Simulation summary

Within r2SCAN, Zn segregated at the Σ9 (114)[1-10] symmetric tilt grain boundary in fcc Ir (Ir substitutional site, 1.7 Å off the boundary plane, 1 solute/1.25 nm²) (remark: this method missed its lab check) is found to have a solute segregation energy, referenced to a substitutional site in bulk Ir (negative values favour segregation) of -0.12 eV.